DFT results

Crystal, Space group, Theory, Result
MgCr₂O₆, "Amm2, no. 38", HSE06, electronic permittivity 3.28; refractive index 1.81; birefringence 0.463; reflectance below the gap 0.083; electronic polarisability 13.5 Å³ per formula unit
HfTeO₅, "C2/c, no. 15", r2SCAN, electronic permittivity 4.12; ionic permittivity 11.4; refractive index 2.03; birefringence 0.143; reflectance below the gap 0.115; electronic polarisability 10.6 Å³ per formula unit